Computed values

otherwise clean InN(11-20) surface, reaction H2(g) + C2H5* → H* + C2H6(g) (exchange with a surface group; the molecule's H atom bonds to the surface group's C atom, and the rest of the molecule stays on the surface) at a surface In atom, H bonded to a neighbouring N, A = 1.40 nm² per cell by r²SCAN+rVV10 → ZPE(TS) − ZPE(adsorbed state) -0.01 eV, zero-point correction to E<sub>TS</sub>, with the separated reactants as the zero of energy 0.08 eV, zero-point correction to E<sub>ads</sub> before reaction 0.09 eV, zero-point energy correction to the reaction energy from the separated reactants to the separated products 0.17 eV
β-gallium(III) oxide [C2/m], hafnium–magnesium complex (Hf<sub>Ga</sub>–Mg<sub>Ga</sub>), charge +1, spin 1/2, on the Ga site with 6 O at a mean 2.00 Å and the Ga site with 6 O at a mean 2.00 Å, about C1 symmetry, nucleus: O with 3 Ga at 1.85 to 1.93 Å, 2.75 Å from the atom with the most spin by DFT-HSE06 → site-projected net spin of p character (PAW sphere) 0.030 electrons
atomic O adsorbed on Ru(0001) precovered with 5.9 CH3 per nm², 1.02 nm² cell by rev-vdW-DF2 (remark: this method missed its lab check on clean surfaces) → formation energy (reference species: H<sub>2</sub>O(g), H<sub>2</sub>(g)) -0.38 eV, change in adsorption energy relative to the clean surface (positive = weaker binding) 0.25 eV
*HCOOH → *CHOH + *O on (CH<sub>3</sub>)<sub>3</sub>CN*-precovered Mo(321), 3.0 (CH<sub>3</sub>)<sub>3</sub>CN* nm⁻², supercell area of 1.67 nm² by r²SCAN+rVV10//rev-vdW-DF2 (remark: the same calculation in rev-vdW-DF2 missed its lab check on clean surfaces' barriers; the layer rearranges into a lower form than its reference; the layer has a lower arrangement that the search missed; counts from the reactant's rearranged layer; the search may have missed a lower arrangement of the layer) → energy barrier for the surface reaction from the adsorbed initial state 0.33 eV, reverse E<sub>a</sub> relative to isolated adsorbed products 1.56 eV
InMe3 adsorbed on bare zinc-blende ZnS(110), molecularly adsorbed at 0.82 per nm² by HSE06-D3//r²SCAN+rVV10 (remark: the same calculation in r2SCAN+rVV10 missed its lab check) → E<sub>ads</sub> (negative for stable adsorption) -1.24 eV
amorphous phase of CaMgSi<sub>2</sub>O<sub>6</sub>, reaction Mg-O + NH3 → Mg-NH2 + H-O of one molecule with one Mg-O bond, one 1.96 Å bond picked as representative, attacked Mg with 4 O and leaving O with 1 Si + 1 Mg + 1 Ca at 104°/127° to the bond by transition-state theory on r²SCAN+rVV10 (remark: not checked against measurements; a learned potential made the glass; other bonds change too; may be several orders of magnitude too high; the search is unsure in glasses with a metal; includes the molecule's move from another atom, where it may react more easily; the attacked bond doesn't fully break; no tunnelling or back reaction) → log10 rate coefficient (s⁻¹, molecule already at the bond, 25 °C) -14.6
PtSi [Pnma], free-standing 1.45 nm thick (010) film, 8 atomic layers, 300 K, current along [100] by RPBE on rescaled r²SCAN geometries (remark: not checked against measurements) → ballistic conductance per unit width at E − E<sub>F</sub> = -0.2 eV 7.59 G₀/nm, ballistic conductance per unit width at E − E<sub>F</sub> = -0.1 eV 7.49 G₀/nm, ballistic conductance per unit width at E − E<sub>F</sub> = +0.1 eV 8.10 G₀/nm, ballistic conductance per unit width at E − E<sub>F</sub> = +0.2 eV 6.60 G₀/nm
zinc-blende ZnSe [F-43m], vacancy of Zn next to interstitial H, charge -1, C3v symmetry by DFT-r2SCAN → H-Se bond distance at the defect in the 64-site cell with one k-point 1.480 angstrom, net integrated spin magnetization 0 μ_B
gas-phase proton-transfer reaction MoBr<sub>4</sub> + HCOOH → Mo(HCOO)Br<sub>3</sub> + HBr by r²SCAN-D4//ωB97X-D3(BJ) (remark: the same calculation in ωB97M-V missed its lab check on transition metals' reaction enthalpies) → Δ<sub>r</sub>H(298 K) 22.1 kJ mol⁻¹
fluorinated MgO(111), with 13.1 bridging F per nm², band of the antisymmetric Mg-F stretch of F bonded to three Mg (mixed with the Mg-F stretch of F bonded to three Mg; motion of the slab's own bonds; 15 modes per cell), 0.9 nm² surface cell by DFT-PBEsol (remark: not checked against measurements; rough, from few k-points) → infrared intensity per cell, sum of the two in-plane polarizations 5000 km/mol
elementary step MoF<sub>5</sub>* → MoF<sub>4</sub>* + F* on the Si termination of Mo<sub>3</sub>Si(110) at 7.4 nm⁻² Cl precoverage, supercell area of 1.35 nm² by rev-vdW-DF2 (remark: this method missed its lab check on clean surfaces' barriers; the layer rearranges into a higher form than its reference, and a lower one may exist; it may split as it lands; the saddle has no imaginary mode on a rigid slab) → energy barrier for the surface reaction from the adsorbed initial state 0.58 eV
amorphous In-Ga-Zn oxide (In:Ga:Zn = 4:1:1), O atom (bonded to 2 In and 2 Ga at 1.84 to 2.50 Å), defect-free, quenched sample 6 by DFT-r2SCAN (remark: such values missed their lab check; a learned potential made the glass; the sign means little, as η is near 1) → ¹⁷O quadrupolar coupling constant C_Q 3.60 MHz, quadrupole asymmetry parameter η 0.94
ZrO2 [P42/nmc], tetragonal structure, in tension along [100], other stresses relaxed by RPBE (remark: not checked against measurements; the functionals may not fail in the same way; in r2SCAN an instability sets in before the peak) → engineering tensile strain at peak stress 8.1 %
α-Al<sub>2</sub>O<sub>3</sub>(0001) hydroxylated to 15.3 bridging OH/nm², reaction O-H* + Ge2H6 → O-GeH3* + GeH4 (first ligand exchange; GeH3 = germyl), cell area 1.37 nm² by r²SCAN+rVV10 (remark: not checked against measurements) → adsorption energy E<sub>ads</sub> of the reactant (negative = exothermic) -0.39 eV, reaction energy from separated reactants to separated products 0.20 eV, ΔE<sub>rxn</sub> (separated reactants → separated products, best site found) -0.03 eV, ΔE<sub>rxn</sub> from separated reactants to products still adsorbed on the surface -0.11 eV, desorption energy of the gas-phase product 0.31 eV
reaction ScCp2Cl* → ScCpCl* + (Cp)* on Al/Sc-terminated Al3Sc(111) precovered with 3.4 CH3CH(CH2)CH3 per nm², supercell area of 2.03 nm² by harmonic transition-state theory on rev-vdW-DF2 (remark: this method missed its lab check on clean surfaces' barriers; DFT didn't follow the whole path; may be too fast, as any rise to the separated fragments isn't counted) → log10(k<sub>f</sub>/s⁻¹) at 200 °C -16.3, log10(k<sub>f</sub>/s⁻¹) at 300 °C -11.5, log10(k<sub>f</sub>/s⁻¹) at 400 °C -8.2, log10 of the reactive sticking probability at 300 °C, assuming no blocking by the layer -25.0
RuTi [Pm-3m], antimony diffusing by the vacancy mechanism, Ru sublattice, paired with V_Ru, rich limits at the elemental references or the onset of spontaneous vacancy formation, other compounds not considered by RPBE on r²SCAN geometries (remark: the same calculation in r2SCAN missed its lab check; a structure wasn't relaxed in its final electronic state; an upper bound; diffusion in real samples may be far faster) → activation energy of diffusion with equilibrium vacancies, Ru-rich 6.19 eV, activation energy of diffusion with equilibrium vacancies, Ti-rich 4.71 eV